compound	symmetry	system	method	remark	spin polarization near the Fermi level [%]
CaCo2As2	I4/mmm	-	DFT-PBE	doubtful: the average over energy may be far from the value at the Fermi level itself, and can even change the other way	6.66
L12 GaFe₃(111) slab	Pm-3m	d_slab = 4.2 Å	DFT-PBE	doubtful	-73.30
Ni3Fe	-	(111) film, about 10 Å thick, with Pd for the outermost Ni	revPBE	doubtful	-55.02
CuNi	-	(100)-oriented film, approximately 8 Å thick, {111} in cubic notation, with iron replacing the outermost copper	WC	-	-66.24